At the r2SCAN+rVV10 level, an unsupported 12-cation-layer (101) slab cleaved from ferroelectric o-ZrO2 (Pca21) (3 adsorbed H2O per face in a 37 Å² cell, negative face given 1 H⁺ taken from the positive face, polar direction c) (remark: not checked against measurements) shows an average net cation charge from Bader analysis in cation layer 1, counted from the face with positive bound charge of 2.68 e, an average net cation charge from Bader analysis in cation layer 2, counted from the face with positive bound charge of 2.68 e, an average net cation charge from Bader analysis in cation layer 3, counted from the face with positive bound charge of 2.68 e, an average net cation charge from Bader analysis in cation layer 4, counted from the face with positive bound charge of 2.68 e, an average net cation charge from Bader analysis in cation layer 5, counted from the face with positive bound charge of 2.68 e and an average net cation charge from Bader analysis in cation layer 6, counted from the face with positive bound charge of 2.68 e.
At the r2SCAN+rVV10 level, a freestanding (001)-oriented nonpolar Pbcn HfO2 thin film with a thickness of 6 cation layers (Miller indices referred to a 4.9 × 5.7 × 5.2 Å cell, 2 H2O adsorbed per 28 Å² surface cell on each side) (remark: not checked against measurements) shows an average net cation charge from Bader analysis in cation layer 1 from the surface, mean of both surfaces of 2.68 e, an average net cation charge from Bader analysis in cation layer 2 from the surface, mean of both surfaces of 2.67 e and an average net cation charge from Bader analysis in cation layer 3 from the surface, mean of both surfaces of 2.67 e.
According to r2SCAN+rVV10, a (10-10) slab in vacuum with 7 cation layers cleaved from bulk wurtzite GaN (space group P6_3mc) (without adsorbed species) (remark: not checked against measurements) has an average net cation charge from Bader analysis in cation layer 1 from the surface, mean of both surfaces of 1.57 e, an average net cation charge from Bader analysis in cation layer 2 from the surface, mean of both surfaces of 1.61 e, an average net cation charge from Bader analysis in cation layer 3 from the surface, mean of both surfaces of 1.62 e and an average net cation charge from Bader analysis in cation layer 4 from the surface, mean of both surfaces of 1.62 e.
According to r2SCAN+rVV10, an unsupported (100) nanosheet comprising 6 cationic layers of antipolar Pbca-Hf0.5Zr0.5O2 (orientation given in the axes of a 10.0 × 5.2 × 5.1 Å cell, Hf planes alternating with Zr planes, 3 H2O per surface, in-plane cell area 27 Å²) (remark: not checked against measurements; some molecules are loosely bound and turn easily; sensitive to the arrangement of H) has an average net cation charge from Bader analysis in cation layer 1, counted from the termination with the higher vacuum level of 2.68 e, an average net cation charge from Bader analysis in cation layer 2, counted from the termination with the higher vacuum level of 2.67 e, an average net cation charge from Bader analysis in cation layer 3, counted from the termination with the higher vacuum level of 2.67 e, an average net cation charge from Bader analysis in cation layer 4, counted from the termination with the higher vacuum level of 2.67 e, an average net cation charge from Bader analysis in cation layer 5, counted from the termination with the higher vacuum level of 2.67 e and an average net cation charge from Bader analysis in cation layer 6, counted from the termination with the higher vacuum level of 2.68 e.
According to r2SCAN+rVV10, a substrate-free film of 2 cation layers cut parallel to (100) from crystalline TiO2 of the α-PbO2 structure type (Pbcn) (indices in the a, b, c = 4.5, 5.5, 4.9 Å setting, adsorbate-free) (remark: not checked against measurements; the film left that phase as it relaxed, and what it became depends on the search) has an average net cation charge from Bader analysis in cation layer 1 from the surface, mean of both surfaces of 2.24 e.
At the r2SCAN+rVV10 level, a (0001) slab in vacuum with 4 cation layers cleaved from bulk wurtzite AlN (space group P6_3mc) ((2×2) surface cell, OH⁻ on the positive face and H⁺ on the negative face, 3 of each added per 33 Å²) (remark: not checked against measurements) shows an average net cation charge from Bader analysis in cation layer 1, counted from the face with positive bound charge of 2.44 e, an average net cation charge from Bader analysis in cation layer 2, counted from the face with positive bound charge of 2.43 e, an average net cation charge from Bader analysis in cation layer 3, counted from the face with positive bound charge of 2.41 e and an average net cation charge from Bader analysis in cation layer 4, counted from the face with positive bound charge of 2.41 e.
At the r2SCAN+rVV10 level, a free-standing rock-salt (Fm-3m) MgO(110) slab with 10 cation layers (2×2 cell, with 1 × (O replaced by 2 Cl) on each face per 50 Å² cell) (remark: not checked against measurements) shows an average net cation charge from Bader analysis in cation layer 1 from the surface, mean of both surfaces of 1.66 e, an average net cation charge from Bader analysis in cation layer 2 from the surface, mean of both surfaces of 1.66 e, an average net cation charge from Bader analysis in cation layer 3 from the surface, mean of both surfaces of 1.67 e, an average net cation charge from Bader analysis in cation layer 4 from the surface, mean of both surfaces of 1.67 e and an average net cation charge from Bader analysis in cation layer 5 from the surface, mean of both surfaces of 1.67 e.
At the r2SCAN+rVV10 level, a free-standing (0001) film of 6 cation layers cut from α (corundum, R-3c) Al2O3 (indexed on a 4.8 × 4.8 × 13.0 Å cell, bare) (remark: not checked against measurements) shows an average net cation charge from Bader analysis in cation layer 1 from the surface, mean of both surfaces of 2.48 e, an average net cation charge from Bader analysis in cation layer 2 from the surface, mean of both surfaces of 2.52 e and an average net cation charge from Bader analysis in cation layer 3 from the surface, mean of both surfaces of 2.52 e.